Computed values

* Hg<sub>4</sub>GeS<sub>6</sub> (No. 9): r²SCAN+rVV10 calculated smallest same-k valence-to-conduction gap with SOC 0.55 eV
* Rb<sub>2</sub>K<sub>3</sub>NaBr<sub>6</sub> (No. 12): r²SCAN+rVV10 average QTAIM atomic volume of Rb 28.4 Å³, average QTAIM atomic volume of K 22.2 Å³, average QTAIM atomic volume of Na 10.9 Å³, average QTAIM atomic volume of Br 47.8 Å³